Task: estimate the r²SCAN+rVV10 result for RbCrP2Se2S5 [C2, #5].
Answer: volume 24.5 Å³ per atom

Q: What does r2SCAN meta-GGA give for Sm2TiO5 [Pnma]?
A: The bulk over shear modulus is 2.18, the longitudinal sound speed is 6.06 km/s, the transverse sound speed is 3.23 km/s, the mean sound speed is 3.61 km/s, the Debye temperature is 444 K and the minimum lattice thermal conductivity is 1.2 W/(m K).

Task: estimate the r2SCAN meta-GGA result for anatase-type ZrO2.
Answer: hole mass (in the ab plane) 2.2 m_e and hole mass (along c) 2.1 m_e

Task: estimate the r2SCAN meta-GGA result for alpha-B6O.
Answer: formation energy -0.75 eV per atom

Q: What does r²SCAN+U give for MnCrF5 [C2/c]?
A: The log moment slope with log volume is 0.02 and the hydrostatic bulk modulus is 86.3 GPa.

Task: estimate the r²SCAN shifted to the HSE06 gap result for CsNaSnF6 [Pbcn, #60].
Answer: refractive index at long wavelengths 1.43, electronic permittivity 2.04, refractive index at 589 nm 1.44, birefringence at long wavelengths 0.003, birefringence at 589 nm 0.003 and Abbe number 89

Task: estimate the r2SCAN meta-GGA result for Zr6PdIn [Pm-3, #200].
Answer: bulk modulus 108 GPa

Task: estimate the r²SCAN+rVV10 result for Cs2SrU3S8 [R3m, #160].
Answer: nearest neighbours (U–S) 2.70 Å, nearest neighbours (Sr–S) 2.89 Å and nearest neighbours (Cs–S) 3.30 Å

Q: What does r2SCAN meta-GGA give for Mg3Ag4In [P4/mmm, #123]?
A: The reflectance (450 nm) is 76 %, the reflectance (550 nm) is 69 %, the reflectance (633 nm) is 63 % and the reflectance (650 nm) is 61 %.

Task: estimate the r²SCAN+rVV10 result for ordered Rb1.5K0.5AuAs [Pm, #6].
Answer: gap slope with pressure -27.7 meV/GPa, calculated gap slope with log volume 0.62 eV, calculated least direct gap slope with log volume 0.62 eV and hydrostatic bulk modulus 22.3 GPa

Q: What does r²SCAN+rVV10 give for SrAl2Se2S2 [Cccm]?
A: The electron effective mass is 0.64 electron masses.

Task: estimate the r2SCAN meta-GGA result for Cu15Zn4In [P4/mmm, #123].
Answer: unscreened plasma energy of free electrons 8.03 eV, least unscreened plasma energy over polarisations 7.63 eV, lowest plasmon 10.46 eV, plasmonic quality −ε1/ε2 at 633 nm 3.9, sunlight absorbed by an opaque piece 18 % and daylight through a 10 nm film 50 %

Q: What does r2SCAN meta-GGA give for Ag5SeF4 [I4/m]?
A: The plasma frequency is 1.87 eV, the rms Fermi velocity is 2.07 ×10⁵ m/s, the resistivity times mean free path is 30.6 ×10⁻¹⁶ Ω m², the lowest plasma frequency is 1.23 eV, the highest plasma frequency is 2.73 eV and the resistivity times mean free path along best axis is 14.7 ×10⁻¹⁶ Ω m².

Q: What does r2SCAN meta-GGA give for AuGa8 [I4/mmm, #139]?
A: The interband ε2 (3 eV) is 6.7 and the interband ε2 (5 eV) is 2.0.

Q: What does r²SCAN+U give for SrLaNiO4 [Cmcm, #63]?
A: The elastic constant (C44) is 78.6 GPa, the elastic constant (C55) is 102 GPa and the elastic constant (C66) is 77.3 GPa.

Task: estimate the r2SCAN meta-GGA result for Ag4InAl2 [P3m1].
Answer: width of hyperbolic range 0.00 eV and mean interband ε2 from 800 to 2500 nm 58